DFT-r2SCAN run on trigonal CoZnSb2 (P-3m1), (01-12) slab, spin-restricted finished: surface energy = 0.8 J m⁻²